First-principles data

Compound, Symmetry, System, Functional, Remark, Surface energy [J/m²]
Zr2Ga (312) surface, "I4/mcm, tetragonal", -, DFT-r2SCAN, -, 1.85
Na4SnO4, P-1, (011) surface, DFT-r2SCAN, -, 0.52
Ni7PdSi8, P-1, "(01-1) surface, no spin", DFT-r2SCAN, -, 1.79
Mg3Au2Zn (111) surface, "Cmmm, orthorhombic", -, DFT-r2SCAN, -, 0.98
Ba3O2 (310) surface, "I4_1md, tetragonal", -, r2SCAN+rVV10, perhaps lowered by a distortion, 0.34
ZrTi2 (10-12) surface, "P6/mmm, hexagonal", -, DFT-r2SCAN, -, 1.92
Ag3Sb (012) surface, "Pmmn, orthorhombic", -, DFT-r2SCAN, -, 0.56
SrSb3, C2/m, (22-1) surface, DFT-r2SCAN, perhaps lowered by a distortion, 0.41
MgSi2 (321) surface, "P4_332, cubic", -, DFT-r2SCAN, perhaps lowered by a distortion, 0.40
NdZnGa3 (213) surface, "I4mm, tetragonal", -, DFT-r2SCAN, -, 1.01
Cu6ZnFe2Sn3S12, I-4, (114) surface, DFT-r2SCAN, may be polar, 0.47
RbErZnSe3 (010) surface, "Cmcm, orthorhombic", -, DFT-r2SCAN, -, 0.29
Ag2BeSiS4, Pc, (011) surface, r2SCAN+rVV10, -, 0.48
Zr3HgO (110) surface, "Pm-3m, cubic", -, DFT-PBEsol, -, 1.82
Zr6MnZn5 (010) surface, "Immm, orthorhombic", ISPIN = 1, DFT-r2SCAN, -, 2.06
CaCd3Se4, I-42m, (110) surface, r2SCAN+rVV10, -, 0.50
Fe5B3 (213) surface, "I4/mcm, tetragonal", -, DFT-r2SCAN, -, 2.59
Nb5N6 (11-22) surface, "P6_3/mcm, hexagonal", -, DFT-r2SCAN, -, 2.15
ZnTi3N2 (10-12) surface, "P6_3/mmc, hexagonal", -, DFT-r2SCAN, -, 1.98
CaSn2O3 (010) surface, "Pnma, orthorhombic", -, DFT-r2SCAN, -, 0.08
K4CdAs2 (10-11) surface, "R-3m, rhombohedral", -, DFT-r2SCAN, -, 0.20
Tb4TeS3 (10-11) surface, "P6_3/mmc, hexagonal", -, r2SCAN+rVV10, -, 1.17
LaMoO4 (112) surface, "I4_1/a, tetragonal", -, DFT-r2SCAN, perhaps lowered by a distortion, 0.79
Fe6Co (0001) surface, "R-3m, rhombohedral", -, DFT-r2SCAN, -, 2.76
HgCd3Te4, I-42m, (001) surface, r2SCAN+rVV10, -, 0.34
pyrochlore Y2Ge2O7 (111) surface, "Fd-3m, cubic", -, DFT-r2SCAN, may be polar, 1.76
LaCu2Sb2 (151) surface, "Cmcm, orthorhombic", -, r2SCAN+rVV10, -, 1.02
SnTe2, P-3m1, (10-12) surface, r2SCAN+rVV10, -, 0.31
Ti3Bi (001) surface, "Cmcm, orthorhombic", -, DFT-r2SCAN, -, 1.19
SnS2O6F2 (101) surface, "P2_1/c, monoclinic", -, r2SCAN+rVV10, -, 0.27
Y3NiSn2 (100) surface, "Pnma, orthorhombic", -, r2SCAN+rVV10, -, 1.33
HfTa3C2, P3m1, (01-12) surface, DFT-r2SCAN, -, 2.43